Calculated properties

Ti3Pt2C2 (space group R-3m, No. 166) | r²SCAN | bulk modulus K 219 GPa
CaSnF6 (space group Fm-3m) | DD-r²SCANH with spin-orbit coupling | calculated band gap 12.8 eV
Na3C2As (space group R-3m) | r²SCAN | D_calc 2.37 g/cm3 | energy above the convex hull of competing phases 30 meV/atom | cohesive energy Ec 3.89 eV atom⁻¹ | DOS at the Fermi level 0.21 per eV per atom
Li3Fe6Ge4 (space group Immm) | r²SCAN | largest atom-resolved magnetic moment 2.50 μ_B | magnetization 0.00 T | magnitude of the spin polarisation of the Fermi-level density of states 0.00 % | energy gain of the FM state over the most stable alternative spin configuration -41.2 meV per magnetic atom
calcium aluminum silicon nitride (space group Cc, No. 9) | TASK | calculated difference between the minimum direct gap and the fundamental gap with the TASK functional 0.02 eV
Sr6Mn2Fe2O13 (space group P4/mmm, No. 123) | r²SCAN | calculated band gap 0.2 eV
WMoS4 (space group Pnma, No. 62) | r²SCAN+rVV10 | D_calc 6.24 g/cm3 | energy above the convex hull of competing phases -2 meV/atom | cohesive energy Ec 5.39 eV atom⁻¹
BiAsSe3 (space group C2/m) | HSE | calculated minimum direct band gap 1.08 eV | calculated band gap including spin-orbit coupling 0.77 eV